Computed values

amorphous In-Ga-O with In:Ga = 1:5, O atom (bonded to 1 In and 3 Ga; 2.97 Å from the defect) at an O vacancy holding one H (charge -1; as H on metal; the missing O was bonded to 3 Ga; nearest metals Ga at 1.8 Å, Ga at 1.8 Å, Ga at 2.6 Å, Ga at 3.4 Å and Ga at 3.5 Å)
functional: LAK on r2SCAN geometries
remark: such values missed their lab check; a learned potential made the glass; metals trap two of the electrons, and in HSE06 such forms are almost never as stable as charge +1; includes a lasting rearrangement of the glass
¹⁷O QCC (C_Q): 3.18 MHz